compound  space group  system  experimental value  theory  result
Mn3Ga4  R-3m  (10-11) face, 10.6 Å slab  -  HISS  calculated energy band gap 0.00 eV
LaFe2C2  Fddd  (010) face, 6.4 Å slab  -  r2SCAN  average nearest-neighbor distance 2.045 Å; slab thickness d between the centres of the outermost atoms 5.124 Å; minimum nearest-neighbour distance 1.855 Å
La6Sn2Te3S  P-1  neutral H_{i}, periodic cell with 36 atoms  -  PBEsol  N(E) within ~0.4 eV of E_F 0.429 states/eV per atom
AgSn  I4/m  (101) face, 8.9 Å slab  -  HSE06  calculated energy band gap 0.00 eV
V2Co2Zn  P4/mbm  -  -  HSE12  N(E) within ~0.4 eV of E_F 0.334 states/eV per atom
MgY2S4  Cmc21  neutral F_{i}, periodic cell with 42 atoms  undoped MgY2S4 (phase not stated): band gap 2.38 eV (monoclinic)  LDA  calculated maximum gap around the Fermi energy 1.267 eV; calculated highest occupied to lowest unoccupied eigenvalue gap 0.000 eV
Al3As2Sb  P63mc  -  -  AM05  calculated maximum gap around the Fermi energy 0.709 eV; calculated highest occupied to lowest unoccupied eigenvalue gap 0.709 eV
Cd3ZnSe4  P-43m  neutral Zn_{i}, supercell size: 32 atoms, reference: pure elements  -  PET-OMAD-S (machine-learned potential)  ΔE_f 1.80 eV